Formula, Space group, Functional, Result
hexagonal Sn6Mn6Ho, #191, DFT (r2SCAN), electric field gradient Vzz at Mn -3.87 ×10²¹ V/m²; EFG asymmetry parameter η at the Mn site 0.55; size of the Mn NMR quadrupolar coupling CQ 30.9 MHz; highest-frequency Mn NQR line 8.80 MHz
monoclinic C6H10N4O6, #15, hybrid DFT (HSE06), calculated minimum direct band gap 5.17 eV; calculated SOC-corrected band gap 5.11 eV
tetragonal sodium cobalt pyrophosphate, -, r2SCAN+U, average QTAIM charge of Na 0.91 e; average QTAIM charge of Co 1.43 e; average QTAIM charge of P 3.86 e; average QTAIM charge of O -1.57 e
tetragonal Pt5CoAs, #123, DFT (r2SCAN), average QTAIM charge of Co 0.85 e; average QTAIM charge of Pt -0.26 e; average QTAIM charge of As 0.43 e